Task: estimate the transition-state theory on optB88-vdW//r²SCAN+rVV10 result for the reaction O-H* + Ru(C6H6)(chd) → O-Ru(C6H6)(chd·H)* (Ru(C6H6)(chd) = (benzene)(1,3-cyclohexadiene)ruthenium) on amorphous Ta2O5 with 4.7 OH/nm² (lateral cell area 1.27 nm², under 10 Pa of gas) (remark: r2SCAN+rVV10 missed its lab check on sticking probabilities; a lower path may exist; one patch of a glass that a learned potential made; the path runs on past a lower product; the slab has a lower form).
Answer: log10 of the backward rate constant (s⁻¹) at 250 °C 12.9

Task: estimate the transition-state theory on rev-vdW-DF2//r²SCAN+rVV10 result for the reaction O-H* + MoO2Cl2 → O-MoO2Cl* + HCl at a full inhibitor layer of 2,2,6,6-tetramethyl-3,5-heptanedione (enol) (bound by Hthd + OH* → C11H19O2* + H2O; 1.8 per nm²) on amorphous Al2O3 with 7.2 OH/nm² (lateral cell area 1.11 nm², under 10 Pa of gas) (remark: not checked against measurements; one patch of a glass that a learned potential made; the slab has a lower form; with estimated vibrations).
Answer: log10 of the backward rate constant (s⁻¹) at 400 °C 10.2

Task: estimate the transition-state theory on rev-vdW-DF2//r²SCAN+rVV10 result for the reaction Hf(NO3)4 → HfN4O12* (with its ring open) at a full inhibitor layer of butanethiol (bound by BuSH → C4H9S* + ½ H2; 5.7 per nm²) on clean Ru(0001) surface (lateral cell area 1.57 nm², under 10 Pa of gas) (remark: not checked against measurements; a product has no bond to the surface, and might desorb; an unconfirmed saddle; the inhibitors move aside, over an unknown barrier; with estimated vibrations).
Answer: log10 of the backward rate constant (s⁻¹) at 250 °C -15.5

Task: estimate the transition-state theory on r²SCAN+rVV10 result for the reaction O-H* + Hf(NMe2)4 → O-Hf(NMe2)3* + HNMe2 (Hf(NMe2)4 = tetrakis(dimethylamido)hafnium) at a full inhibitor layer of methanethiol (bound by MeSH + OH* → CH3S* + H2O; 3.3 per nm²) on amorphous HfO2 with 6.7 OH/nm² (lateral cell area 1.19 nm², under 10 Pa of gas) (remark: not checked against measurements; from a constrained structure, not a true saddle; one patch of a glass that a learned potential made; with estimated vibrations).
Answer: log10 of the backward rate constant (s⁻¹) at 250 °C 12.0 and log10 of the reaction probability per impingement at T = 250 °C 0.0

Q: What does transition-state theory on optB88-vdW//r²SCAN+rVV10 give for the reaction MoF6 → MoF5* + F* at a full inhibitor layer of aniline (bound by aniline → C6H6N* + ½ H2; 4.5 per nm²) on TiN (100), bare (lateral cell area 1.78 nm², under 10 Pa of gas) (remark: not checked against measurements; from a constrained structure, not a true saddle; the rate leaves out the wait in a deeper state, so may be far too fast; the top may be a constrained point on the way into the layer; with estimated vibrations)?
A: The log10 of the backward rate constant (s⁻¹) at 400 °C is -3.3 and the log10 of the reaction probability per impingement at T = 400 °C is -7.6.

Task: estimate the transition-state theory on optB88-vdW//r²SCAN+rVV10 result for the reaction Si-H* + Ru(EtCp)2 → Si-Ru(EtCp)* + EtCpH (Ru(EtCp)2 = bis(ethylcyclopentadienyl)ruthenium) on 4H-SiC(0001) surface with each outermost Si atom capped by a single H (lateral cell area 0.98 nm², under 10 Pa of gas) (remark: r2SCAN+rVV10 missed its lab check on sticking probabilities; a lower path may exist; on the hexagonally stacked one of this polytype's two terraces; the saddle covers only part of the step; the saddle may be that of another motion).
Answer: log10 of the backward rate constant (s⁻¹) at 250 °C 12.4 and log10 of the reaction probability per impingement at T = 250 °C -27.9

Q: What does transition-state theory on optB88-vdW//r²SCAN+rVV10 give for the reaction HfCp(NMe2)3 → C11H22HfN3* + H* (by C-H scission; HfCp(NMe2)3 = (cyclopentadienyl)tris(dimethylamido)hafnium) at a full inhibitor layer of 1,3-dimethylimidazol-2-ylidene (bound by IMe → C5H7N2* + ½ H2; 3.4 per nm²) on clean W(110) surface (lateral cell area 1.48 nm², under 10 Pa of gas) (remark: not checked against measurements; a product has no bond to the surface, and might desorb; an unconfirmed saddle; with estimated vibrations)?
A: The log10 of the backward rate constant (s⁻¹) at 250 °C is 3.0.

Task: estimate the transition-state theory on rev-vdW-DF2//r²SCAN+rVV10 result for the reaction Ru(tmm)(CO)3 → C7H5O3Ru* + H* (by C-H scission; Ru(tmm)(CO)3 = tricarbonyl(trimethylenemethane)ruthenium) on bare Co(0001) (0.84 nm² cell, gas at 10 Pa) (remark: this method missed its lab check on sticking probabilities; with estimated vibrations).
Answer: log10 of the backward rate constant (s⁻¹) at 250 °C 10.3 and log10 of the reaction probability per impingement at T = 250 °C 0.0

Q: What does transition-state theory on r²SCAN+rVV10 give for the reaction MoOCl4 → MoCl4* + O* at a full inhibitor layer of aniline (bound by aniline → C6H6N* + ½ H2; 2.6 per nm²) on clean Mo(110) surface (lateral cell area 1.54 nm², under 10 Pa of gas) (remark: not checked against measurements; each molecule is taken to wait as the bound ion; from a constrained structure, not a true saddle; with estimated vibrations)?
A: The log10 of the backward rate constant (s⁻¹) at 400 °C is 3.1.

Task: estimate the transition-state theory on ωB97M-V//r²SCAN+rVV10 result for the reaction O-H* + Hf(OtBu)4 → O-Hf(OtBu)3* + tBuOH (Hf(OtBu)4 = tetrakis(tert-butoxo)hafnium) at a full inhibitor layer of bis(dimethylamino)dimethylsilane (bound by SiMe2(NMe2)2 + H* → SiC4H12N* + C2H7N; 2.1 per nm²), less one molecule per cell, on amorphous SiO2 with 4.1 OH/nm² (lateral cell area 1.45 nm², under 10 Pa of gas) (remark: not checked against measurements; one patch of a glass that a learned potential made; the reference layer relaxed to a lower form; the slab has a lower form; with estimated vibrations).
Answer: log10 of the backward rate constant (s⁻¹) at 250 °C 8.1, Arrhenius-form activation energy for release of the gaseous product from the surface at 250 °C 0.36 eV, decadic logarithm of the rate constant for release of the gaseous product from the surface in s⁻¹ at 250 °C 11.0 and log10 of the reaction probability per impingement at T = 250 °C -2.6

Task: estimate the transition-state theory on rev-vdW-DF2//r²SCAN+rVV10 result for the reaction Hf(OiPr)4 → C12H27HfO4* + H* (by C-H scission; Hf(OiPr)4 = tetraisopropoxohafnium) at a full inhibitor layer of butanethiol (bound by BuSH → C4H9S* + ½ H2; 6.1 per nm²), less one molecule per cell, on clean Cu(111) surface (lateral cell area 1.48 nm², under 10 Pa of gas) (remark: not checked against measurements; a surface atom is drawn up, over an unknown barrier; an unconfirmed saddle; with estimated vibrations).
Answer: log10 of the backward rate constant (s⁻¹) at 250 °C 7.8

Q: What does transition-state theory on r²SCAN+rVV10 give for the reaction O-H* + MoCl5 → O-MoCl4* + HCl at a full inhibitor layer of (dimethylamino)trimethylsilane (bound by SiMe3(NMe2) + H* → SiC3H9* + C2H7N; 2.7 per nm²), less one molecule per cell, on amorphous WO3 surface bearing 4.1 OH groups per square nanometer, a model of the native oxide on W metal (lateral cell area 1.46 nm², under 10 Pa of gas) (remark: not checked against measurements; a product has no bond to the surface, and might desorb; a surface atom is drawn up, over an unknown barrier; from a constrained structure, not a true saddle; may be too low, as electrons probably enter the slab's coarsely sampled conduction band; one patch of a glass that a learned potential made; with estimated vibrations)?
A: The log10 of the backward rate constant (s⁻¹) at 400 °C is 4.9.

Q: What does transition-state theory on r²SCAN+rVV10 give for the reaction MoOF4 → MoOF3* + F* on wurtzite CoO(0001) with 5.7 bridging OH per nm² (a model of cobalt's native oxide) (1.40 nm² cell, gas at 10 Pa) (remark: this method missed its lab check on sticking probabilities; a higher saddle may lie on the way; other bonds change too)?
A: The log10 of the backward rate constant (s⁻¹) at 250 °C is 6.3.

Task: estimate the transition-state theory on optB88-vdW//r²SCAN+rVV10 result for the reaction Mo(C6H6)* + H2 → MoH(C6H6)* + H* (with that H on an atom that held the fragment, with further changes of bonds) on amorphous Si3N4 with 4.3 NH2 and 4.3 NH per nm², carrying the product of Mo(C6H6)2 → Mo(C6H6)* + C6H6 (lateral cell area 1.16 nm², under 10 Pa of gas) (remark: not checked against measurements; a lower path may exist; its edge-sharing tetrahedra may be unusually reactive; one patch of a glass that a learned potential made; other bonds change too; the precursor's own reaction is doubtful; the slab has a lower form).
Answer: log10 of the backward rate constant (s⁻¹) at 250 °C 1.9